Q: What does ωB97M-V//r2SCAN+rVV10 give for the reaction [C2H3O2]* + MoO2Cl2 → Cl* + [C2H3O2]MoO2Cl at a full inhibitor layer of acetic acid (bound by AcOH + OH* → C2H3O2* + H2O; 0.7 per nm²) on SiOCH, modeled as methylated amorphous SiO2 with 2.8 Si-CH3 and 1.4 OH per nm² (1.45 nm² of surface per supercell) (remark: not checked against measurements; an unconfirmed saddle; one patch of a glass that a learned potential made; the slab may have a lower form)?
A: The apparent activation energy relative to the separated reactants is 0.83 eV and the activation energy Ea referenced to the adsorbed state is 1.43 eV.